First-principles data

Task: estimate the PBEsol result for Ga4Al3N4As3 [Imm2].
Answer: wavenumber of the lowest-lying optical phonon at the Brillouin zone centre (negative if imaginary) 48.72 1/cm

Task: estimate the MACE-MPA-0 (machine-learned potential) result for Ba3C [Cmme] (remark: doubtful: it relaxed to a cell whose proportions differ from the given one's by over 8%).
Answer: wavenumber of the lowest-lying optical phonon at the Brillouin zone centre (negative if imaginary) -33.64 1/cm

Q: What does PBEsol give for CoZnC4N4Se4 [I-4, tetragonal] (remark: doubtful)?
A: The electron band mass is 3.16 m0.

Task: estimate the revTPSS result for MgGaInO4 [R3m, rhombohedral] (+0.8% (0001) biaxial strain).
Answer: atomic volume 11.9 Å^3/atom

Q: What does HSE06 give for Bi2NiHf6 [P-62m, hexagonal]?
A: The calculated energy band gap is 0.00 eV.

Task: estimate the r2SCAN result for Ni2Ca2O5 [P4/mmm, tetragonal] (+3.6% biaxial strain in (110), no Poisson relaxation).
Answer: E_strained − E_unstrained 29.41 meV per atom and ⟨σ∥⟩ (tension positive) 11.00 GPa

Task: estimate the BEEF-vdW result for SnGeSSe3 [P3m1, trigonal] (+2.4% biaxial strain in (0001), no Poisson relaxation).
Answer: E_strained − E_unstrained 10.54 meV per atom and ⟨σ∥⟩ (tension positive) 2.525 GPa

Task: estimate the SevenNet-l3i5 (machine-learned potential) result for Ca6Tl2O [Fm-3m].
Answer: bulk modulus K 24 GPa

Task: estimate the r2SCAN result for Pt2PdTa3 [P4/mmm, tetragonal].
Answer: formation energy from the elements -0.55 eV atom⁻¹

Task: estimate the PBEsol result for Hg2PoTe [P4/mmm] (+1% uniaxial strain along [110]).
Answer: calculated energy band gap 0.00 eV

Q: What does GW (G₀W₀@PBE) give for KH2PO3Te [Cm, monoclinic]?
A: The calculated energy band gap is 5.38 eV.

Task: estimate the rev-vdW-DF2 result for Sn2VHfS8 [P3m1, trigonal] (+1% (0001) biaxial strain).
Answer: calculated energy band gap 0.00 eV

As measured, unstrained TiO2 (brookite, Pbca) has a band gap of 3.2 eV.
Task: estimate the HSE06 result for brookite (titanium dioxide) (strained +5.4% in shear between [001] and [100]).
Answer: calculated energy band gap 3.80 eV

Q: What does AM05 give for Sn6Cu3Ag2Pd [P3m1, trigonal]?
A: The atomic volume is 19.8 Å^3/atom.

Q: What does PET-OMat-S (machine-learned potential) give for CuPdPtMn [F-43m, cubic] (remark: not the ground state)?
A: The C11 is 150.2 GPa, the C12 is 159.1 GPa and the C44 is 93.75 GPa.

Task: estimate the r²SCAN+D3(BJ) result for Bi2S2Se [R-3m].
Answer: electron band mass 0.20 m0